Computed values

When the (010) surface plane of SrNiF4 in Cmc2_1, orthorhombic (film 14.3 angstroms in thickness) is calculated with r2SCAN+rVV10 (remark: not the ground state; doubtful: it includes the strain energy of another functional's geometry), the specific surface energy is 0.6 J/m².
We ran BEEF-vdW on the (10-10) surface plane of MgCuAs in P6_3mc, hexagonal (film 17.7 angstroms in thickness) (remark: doubtful: it includes the strain energy of another functional's geometry) and found that its specific surface energy is 1.0 J/m².